DFT results

1. bixbyite diindium trioxide (space group No. 206), Si-for-O substitution (Si(O)), BTE-RTA, T = 300 K, n_def = 1 × 10^20 cm^-3, charge q = +4, Si relaxed into a vacancy–Si_i-like complex, phonon–electron scattering omitted: r²SCAN + T-matrix and Boltzmann transport (remark: this method missed its lab check on dopants that give free carriers; the defect's scattering is probably a little low) phonon frequency f_50 at 50% of the accumulated κ_ph 1.2 THz, phonon mean free path ℓ at which the normalised accumulated κ is 50% 93 nm
2. zinc-blende GeSi (space group F-43m), interstitial Cr, ordered model, charge +1, 5 unpaired electrons, no free-carrier scattering, 1e20 defects/cm³, 300 K, relaxation-time approximation: PBEsol (partly with r²SCAN force constants) + T-matrix and Boltzmann transport (remark: the same calculation in r2SCAN missed its lab check on dopants that give free carriers; leaves out scattering by the defect's spin or reorientation; the real, disordered material conducts heat much less well) phonon frequency f_50 at 50% of the accumulated κ_ph 1.4 THz, phonon mean free path ℓ at which the normalised accumulated κ is 50% 800 nm
3. α-Al2O3 (space group R-3c), Cr on Al's site, charge -1, 4 unpaired electrons, no free-carrier scattering, 1e20 defects/cm³, 300 K, relaxation-time approximation: r²SCAN + T-matrix and Boltzmann transport (remark: this method missed its lab check on dopants that give free carriers; the defect's scattering is probably a little low; leaves out scattering by the defect's spin or reorientation) phonon frequency f_50 at 50% of the accumulated κ_ph 4.7 THz, phonon mean free path ℓ at which the normalised accumulated κ is 50% 38 nm
4. beta-trisilicon tetranitride (space group No. 176), Bi-for-Si substitution (Bi(Si)), BTE-RTA, T = 300 K, n_def = 1 × 10^20 cm^-3, charge q = -1, Bi relaxed into a vacancy–Bi_i-like complex, phonon–electron scattering omitted: r²SCAN + T-matrix and Boltzmann transport (remark: this method missed its lab check on dopants that give free carriers; the defect's scattering is probably a little low; this method makes the pure crystal's conductivity far too high) phonon frequency f_50 at 50% of the accumulated κ_ph 5.0 THz, phonon mean free path ℓ at which the normalised accumulated κ is 50% 45 nm
5. zinc monoxide, Fe at an interstitial site (Fe(i)), defect charge +2, spin moment 4 μ_B, concentration 1·10²⁰ cm⁻³, RTA solution at T = 300 K, neglecting scattering by free electrons and holes: HSE06 (partly with r²SCAN force constants) + T-matrix and Boltzmann transport (remark: the same calculation in r2SCAN missed its lab check on dopants that give free carriers; the defect's scattering is probably a little low; leaves out scattering by the defect's spin or reorientation) phonon frequency f_50 at 50% of the accumulated κ_ph 1.9 THz, phonon mean free path ℓ at which the normalised accumulated κ is 50% 120 nm
6. MgO (space group Fm-3m), interstitial C, charge +4, no free-carrier scattering, 1e20 defects/cm³, 300 K, relaxation-time approximation: PBEsol (partly with r²SCAN force constants) + T-matrix and Boltzmann transport (remark: the same calculation in r2SCAN missed its lab check on dopants that give free carriers; the defect's scattering is probably a little low) phonon frequency f_50 at 50% of the accumulated κ_ph 5.0 THz, phonon mean free path ℓ at which the normalised accumulated κ is 50% 28 nm
7. zinc telluride, In-for-Zn substitution (In(Zn)), q = +1, defect density 1×10²⁰ cm⁻³, RTA at 300 K, without phonon-carrier scattering: PBEsol (partly with r²SCAN force constants) + T-matrix and Boltzmann transport (remark: the same calculation in r2SCAN missed its lab check on dopants that give free carriers; the defect's scattering is probably a little low; the change in the bonds probably reaches beyond the atoms calculated) phonon frequency f_50 at 50% of the accumulated κ_ph 0.90 THz, phonon mean free path ℓ at which the normalised accumulated κ is 50% 540 nm